DFT results

hafnium zirconium oxide (HfZr3O8) [Pmm2], uniaxially strained by -1.6% along [010] by RPBE -> hole conductivity effective mass (directional harmonic mean) 1.206 m0
FeCo9 intermetallic [Amm2], uniaxial strain ∥ [010]: -3%, transverse dimensions constant by GGA-PBE -> nearest-neighbor distance averaged over all atoms 2.422 Å, distance from iron to the closest atom in its first coordination shell 2.422 Å, longest Fe–X distance (X = first-shell neighbor) 2.504 Å